GGA-PBEsol gives cubic pyrochlore calcium pyrotantalate a Poisson's ratio (Hill average) of 0.232, a longitudinal speed of sound in a polycrystal of 6.711 km/s, a transverse speed of sound in a polycrystal of 3.965 km/s and an elastic Debye temperature of 558.1 K.

optB88-vdW predicts that cubic LiInSi in F-43m has a Poisson's ratio (Hill average) of 0.177, a longitudinal speed of sound in a polycrystal of 5.012 km/s, a transverse speed of sound in a polycrystal of 3.139 km/s and an elastic Debye temperature of 373.9 K.

WC gives LiAlC4N4 in P-43m a Poisson's ratio (Hill average) of 0.445, a longitudinal speed of sound in a polycrystal of 5.197 km/s, a transverse speed of sound in a polycrystal of 1.638 km/s and an elastic Debye temperature of 200.2 K.

WC gives cubic BaTiO3 in Pm-3m a Poisson's ratio (Hill average) of 0.228, a longitudinal speed of sound in a polycrystal of 7.317 km/s, a transverse speed of sound in a polycrystal of 4.343 km/s and an elastic Debye temperature of 614.9 K. In the lab, BaTiO3 (P4mm) shows a longitudinal speed of sound of 5.64 km/s and a transverse speed of sound of 3.16 km/s (ceramic, poled, 90° cut to poling axis). In the lab, BaTiO3 (tetragonal, P4mm) shows a Poisson's ratio of 0.332 (polycrystal, 293 K).

GGA-PBEsol predicts that cubic Pt7Ge in Fm-3m has a Poisson's ratio (Hill average) of 0.398, a longitudinal speed of sound in a polycrystal of 4.117 km/s, a transverse speed of sound in a polycrystal of 1.694 km/s and an elastic Debye temperature of 231.2 K.

r²SCAN gives cubic Ti5Rh3 in Im-3m a Poisson's ratio (Hill average) of 0.383, a longitudinal speed of sound in a polycrystal of 5.639 km/s, a transverse speed of sound in a polycrystal of 2.459 km/s and an elastic Debye temperature of 335.7 K.

SG4 gives cubic RhLi7 in Fm-3m a Poisson's ratio (Hill average) of 0.326, a longitudinal speed of sound in a polycrystal of 4.542 km/s, a transverse speed of sound in a polycrystal of 2.308 km/s and an elastic Debye temperature of 310.2 K.

GGA-PBEsol gives cubic Sr4In6O12S in I-43m a Poisson's ratio (Hill average) of 0.410, a longitudinal speed of sound in a polycrystal of 4.488 km/s, a transverse speed of sound in a polycrystal of 1.754 km/s and an elastic Debye temperature of 210.8 K.

HSE gives cubic Sr2YFeO6 in Fm-3m a Poisson's ratio (Hill average) of 0.295, a longitudinal speed of sound in a polycrystal of 6.798 km/s, a transverse speed of sound in a polycrystal of 3.667 km/s and an elastic Debye temperature of 519.2 K.

r²SCAN gives cubic tin ditelluride in Fd-3m a Poisson's ratio (Hill average) of 0.303, a longitudinal speed of sound in a polycrystal of 2.521 km/s, a transverse speed of sound in a polycrystal of 1.341 km/s and an elastic Debye temperature of 138.1 K.

HSE predicts that AuRh7 in Fm-3m has a Poisson's ratio (Hill average) of 0.301, a longitudinal speed of sound in a polycrystal of 5.616 km/s, a transverse speed of sound in a polycrystal of 2.997 km/s and an elastic Debye temperature of 413.8 K.

r²SCAN+rVV10 predicts that trigonal Sn3SeTe2 in P-3m1 has a Poisson's ratio (Hill average) of 0.238, a longitudinal speed of sound in a polycrystal of 3.779 km/s, a transverse speed of sound in a polycrystal of 2.216 km/s and an elastic Debye temperature of 235.2 K.

GGA-PBEsol predicts that cubic KOsO3 has a Poisson's ratio (Hill average) of 0.278, a longitudinal speed of sound in a polycrystal of 6.805 km/s, a transverse speed of sound in a polycrystal of 3.773 km/s and an elastic Debye temperature of 552.8 K.

SG4 gives cubic BaPtZn3 in Pm-3m a Poisson's ratio (Hill average) of 0.338.

GGA-PBEsol predicts that cubic Li2ZnSn in F-43m has a Poisson's ratio (Hill average) of 0.251, a longitudinal speed of sound in a polycrystal of 4.159 km/s, a transverse speed of sound in a polycrystal of 2.398 km/s and an elastic Debye temperature of 310.9 K.

r²SCAN gives cubic KVN2 in Fd-3m a Poisson's ratio (Hill average) of 0.358, a longitudinal speed of sound in a polycrystal of 7.546 km/s, a transverse speed of sound in a polycrystal of 3.551 km/s and an elastic Debye temperature of 459.7 K.